DFT results

Crystal, System, Theory, Remark, BE(O 1s) relative to E_vac of the surface prior to adsorption (single-line experimental calibration) [eV], O 1s BE shift from the substrate signal [eV]
α-cristobalite SiO2(101) with 4.9 Q³ silanols/nm², "O atom (in C3H11HfO6Ti; bonded to H and Hf; one of 2 alike) of the adsorbed product of the step Hf-O-H* + Ti(OMe)4 → Hf-O-Ti(OMe)3* + MeOH (earlier: HfCl4 binds at O-H and loses Cl as HCl, then H2O replaces the grafted group's Cl with OH, releasing HCl (three times)), coverage 0.61 per nm²", PBEsol ΔSCF on r2SCAN+rVV10 geometries, "its lab check passed, but had no case like this; the product may have lower forms", 537.44, -0.50